Simulation summary

compound	space group	functional	formation energy [eV/atom]
hexagonal Ag-Au compound Ag2Au7	P-62m	r²SCAN	-0.01
hexagonal Sc-Zr-In compound ScZr6In	P-6m2	r²SCAN	-0.12
rhombohedral Sc-Ag-Al compound Sc3Ag2Al7	R-3m	r²SCAN	-0.40
monoclinic Hf-Ni-Sn compound Hf2NiSn	P21/m	r²SCAN	-0.40
tetragonal thallium gadolinium selenide (TlGdSe4)	P4/nbm	r2SCAN+rVV10	-1.05
orthorhombic Pu2O(PO4)2	Cmce	r²SCAN	-2.96
ScVRu	Cmcm	r²SCAN	-0.38
Na2NpGeO6	P42/m	r²SCAN	-2.45
Bi(AsF6)F2	P21/m	r2SCAN+rVV10	-2.44
Ca2Cu3Si5	Ibam	r²SCAN	-0.35
orthorhombic Sr-Pd-Zn compound Sr2Pd5Zn4	Fmmm	r²SCAN	-0.61
orthorhombic Ba2SnTeSe5	Cmc21	r2SCAN+rVV10	-1.21
monoclinic NiH2P2O6·6H2O	P21/c	r2SCAN+U+rVV10	-1.35
Sr2B2S5	P1	r2SCAN+rVV10	-1.35
trigonal Li-Ag-Al compound LiAgAl	P3m1	r²SCAN	-0.22
orthorhombic cesium plutonium bromide (Cs3Pu2Br7)	Cmmm	r2SCAN+rVV10	-1.89
HfTa5	Cmmm	r²SCAN	0.07
tetragonal Mg-In-Sn compound Mg8In5Sn	I-4	r²SCAN	-0.05
β-TlB3O5	-	r²SCAN	-2.34
trigonal potassium calcium indium chloride (KCaInCl6)	P-31c	r2SCAN+rVV10	-2.11
monoclinic potassium sodium rhodium fluoride (KNa2RhF8)	P2/m	r²SCAN	-2.29
tetragonal rubidium ruthenium iridium arsenide (RbRuIrAs2)	I-4m2	r²SCAN	-0.57
orthorhombic gold manganese germanide (Au2MnGe)	Pmma	r²SCAN	-0.11
monoclinic La-Co-Ni compound La2CoNi2	C2/m	r²SCAN	-0.13